Simulation summary

cubic AlAs (111)A with a trigonal SrZn$_{2}$P$_{2}$ (0001) overlayer | r2SCAN+rVV10 | work of separation 1.23 J/m² | shortest distance across 2.51 Å | interface dipole 0.07 eV
cubic PbSe (111) with a rhombohedral Sb (0001) overlayer | r2SCAN+rVV10 (remark: this method failed a lab check: work of separation) | work of separation 0.41 J/m²
P63mc InN(11-20) on Fm-3m Xe(110) | r2SCAN+rVV10 | work of separation 0.21 J/m² | shortest distance across 3.42 Å | interface dipole 0.51 eV
half-Heusler NbFeSb (110) with a tetragonal AgAlSe$_{2}$ (101) overlayer | r2SCAN+rVV10 | work of separation 1.49 J/m² | shortest distance across 2.42 Å | interface dipole 0.49 eV